Calculated properties

compound	case	method	remark	result
Al_4 on Si(111):CH3, one CH3 per outermost Si atom	best structure from the search, no reaction with the substrate	rev-vdW-DF2	the same calculation in r2SCAN+rVV10 missed its lab check	cluster binding energy per atom vs. separated adatoms on the surface (positive = bound) 1.35 eV; adatom detachment energy (one atom, final state an isolated adatom) 1.99 eV; E_f/atom, referenced to the bulk metal 1.76 eV; binding energy per atom relative to free atoms (positive = bound) 1.58 eV; fragmentation energy, N → 2 + 2 atoms, both fragments adsorbed 2.49 eV
cluster of 2 Ni atoms on the bare (0001) surface of α-Al2O3	best structure from the search, no reaction with the substrate	r²SCAN+rVV10	this method missed its lab check; the flat form isn't level	cluster binding energy per atom vs. separated adatoms on the surface (positive = bound) 0.67 eV; adatom detachment energy (one atom, final state an isolated adatom) 1.35 eV; E_f/atom, referenced to the bulk metal 2.14 eV; binding energy per atom relative to free atoms (positive = bound) 2.71 eV
3-atom Ir cluster on the TiN(111) surface terminated with a monolayer of F substituting for the next N layer	lowest-energy motif found, surface reactions not excluded	RPBE	the same calculation in r2SCAN+rVV10 missed its lab check; it reacts with the surface, and a lower structure may well be missing; an idealized termination	cluster binding energy per atom vs. separated adatoms on the surface (positive = bound) 0.36 eV; E_f/atom, referenced to the bulk metal 2.10 eV; binding energy per atom relative to free atoms (positive = bound) 4.43 eV
Ru_6/ML-MoS2 (ML = monolayer)	best structure from the search, no reaction with the substrate	r²SCAN+rVV10	this method missed its lab check; its magnetic state differs between methods	cluster binding energy per atom vs. separated adatoms on the surface (positive = bound) 1.30 eV; adatom detachment energy (one atom, final state an isolated adatom) 1.94 eV; E_f/atom, referenced to the bulk metal 2.53 eV; binding energy per atom relative to free atoms (positive = bound) 4.14 eV; fragmentation energy, N → 3 + 3 atoms, both fragments adsorbed 2.84 eV
a 3-atom In cluster on α-cristobalite SiO2(101) with 4.9 F per nm²	lowest form found, unreacted with the surface	rev-vdW-DF2	the same calculation in r2SCAN+rVV10 missed its lab check; rests on an intact structure that is metastable against reacting with the surface; the flat form isn't level	cluster binding energy per atom vs. separated adatoms on the surface (positive = bound) 0.82 eV; adatom detachment energy (one atom, final state an isolated adatom) 1.36 eV; binding energy per atom relative to free atoms (positive = bound) 1.09 eV
clean TaC(100) surface with an adsorbed Pt_4 cluster	best structure from the search, no reaction with the substrate	r²SCAN+rVV10	this method missed its lab check	cluster binding energy per atom vs. separated adatoms on the surface (positive = bound) 0.51 eV; adatom detachment energy (one atom, final state an isolated adatom) 0.65 eV; E_f/atom, referenced to the bulk metal 0.53 eV; binding energy per atom relative to free atoms (positive = bound) 5.58 eV; fragmentation energy, N → 2 + 2 atoms, both fragments adsorbed 0.65 eV
3-atom Sn cluster on bare Ta-terminated θ-TaN(0001)	best structure from the search, no reaction with the substrate	RPBE	the same calculation in r2SCAN+rVV10 missed its lab check; a cluster changed between flat and heaped in this method	cluster binding energy per atom vs. separated adatoms on the surface (positive = bound) 0.16 eV; adatom detachment energy (one atom, final state an isolated adatom) 0.20 eV; binding energy per atom relative to free atoms (positive = bound) 4.13 eV
Ru5 cluster adsorbed on the clean (-111) surface of monoclinic HfO2	best structure from the search, no reaction with the substrate	rev-vdW-DF2	the same calculation in r2SCAN+rVV10 missed its lab check; rests on an intact structure that is metastable against reacting with the surface	cluster binding energy per atom vs. separated adatoms on the surface (positive = bound) 1.76 eV; adatom detachment energy (one atom, final state an isolated adatom) 2.90 eV
a 5-atom Mo cluster on monolayer WS2	lowest form found, unreacted with the surface	r²SCAN+rVV10	this method missed its lab check; rests on an intact structure that is metastable against reacting with the surface	cluster binding energy per atom vs. separated adatoms on the surface (positive = bound) 2.20 eV; adatom detachment energy (one atom, final state an isolated adatom) 3.18 eV; E_f/atom, referenced to the bulk metal 2.98 eV; binding energy per atom relative to free atoms (positive = bound) 3.01 eV; fragmentation energy, N → 3 + 2 atoms, both fragments adsorbed 4.33 eV
cluster of 6 Pd atoms on Cu(100)	best structure from the search, no reaction with the substrate	r²SCAN+rVV10	this method missed its lab check; a larger cell may hold a lower, longer shape	cluster binding energy per atom vs. separated adatoms on the surface (positive = bound) 0.31 eV; binding energy per atom relative to free atoms (positive = bound) 4.29 eV; fragmentation energy, N → 4 + 2 atoms, both fragments adsorbed 0.65 eV; fragmentation energy, N → 3 + 3 atoms, both fragments adsorbed 0.70 eV
a 4-atom Sb cluster on monolayer WSe2	lowest form found, unreacted with the surface	DFT (PBEsol)	the same calculation in r2SCAN+rVV10 missed its lab check	cluster binding energy per atom vs. separated adatoms on the surface (positive = bound) 2.45 eV; adatom detachment energy (one atom, final state an isolated adatom) 3.99 eV; binding energy per atom relative to free atoms (positive = bound) 2.69 eV; fragmentation energy, N → 2 + 2 atoms, both fragments adsorbed 3.40 eV
clean GaN(10-10) surface with an adsorbed Rh_2 cluster	best structure from the search, no reaction with the substrate	DFT (PBEsol)	the same calculation in r2SCAN+rVV10 missed its lab check	cluster binding energy per atom vs. separated adatoms on the surface (positive = bound) 0.76 eV; adatom detachment energy (one atom, final state an isolated adatom) 1.53 eV; E_f/atom, referenced to the bulk metal 2.15 eV; binding energy per atom relative to free atoms (positive = bound) 4.52 eV